amorphous SiO2 with 4.1 OH per nm², reaction O-H* + BuCHCH2 → O-(BuCHCH2·H)* (BuCHCH2 = 1-hexene), 1.45 nm² cell
functional: r2SCAN+rVV10
remark: this method missed its lab check on barriers; a higher saddle may lie on the way; an unconfirmed saddle; one patch of a glass that a learned potential made; the slab has a lower form
energy barrier with respect to the adsorbed state: 1.53 eV
saddle-point energy relative to the isolated reactants: 0.73 eV